Computed values

Q: What does r2SCAN meta-GGA give for an isolated Mg solute atom in Ta5NbC6 (C2/m, #12)?
A: The Nb-site substitutional solution enthalpy of Mg is -0.26 eV, the solution energy of Mg on the Nb site at saturation is -0.26 eV and the misfit volume of substitutional magnesium on the niobium sublattice is -0.6 Å3.

Task: estimate the r2SCAN meta-GGA result for a dilute Mg solute in Nb2C (Pnma).
Answer: Nb-site substitutional solution enthalpy of Mg 1.81 eV, solution energy of Mg on the Nb site at saturation 1.81 eV and misfit volume of substitutional magnesium on the niobium sublattice 0.5 Å3